{"compound": "orthorhombic HgS3Se2Zn4(100) surface", "space_group": "No. 44", "system": "7.9 Å thin film", "method": "GGA-PBEsol", "ionization energy [eV]": 5.7}